Task: estimate the GGA-PBEsol result for Rb2MnGeS4 in I-42m, no. 121.
Answer: net magnetic moment μ 0.00 μB per atom

Q: What does r2SCAN+SOC give for VC2 in P6/mmm, no. 191 (on the lattice of VB2)?
A: The net magnetic moment μ is 0.23 μB per atom.

Q: What does r²SCAN give for Heusler Co2MnGa (+3% uniaxial strain along [111])?
A: The net magnetic moment μ is 1.12 μB per atom.
Experimentally, unstrained Co2MnGa (L21, Fm-3m) has a saturation moment per atom of 1.01 μB (spontaneous magnetisation at 4.2 or 5 K).

Task: estimate the DFT-LDA result for ZrVSe4 in C2/m, no. 12.
Answer: net magnetic moment μ 0.18 μB per atom